Calculated properties

At the PBEsol level, Ag1 Co3 Cu4 In4 in P3m1 shows a density of 9.508 g/cc, an average nearest-neighbor distance ⟨d_NN⟩ of 2.577 Å, an a-axis lattice constant of 4.297 Å, a lattice parameter c of 10.90 Å and an average distance from the Co site to its first coordination shell of 2.795 Å.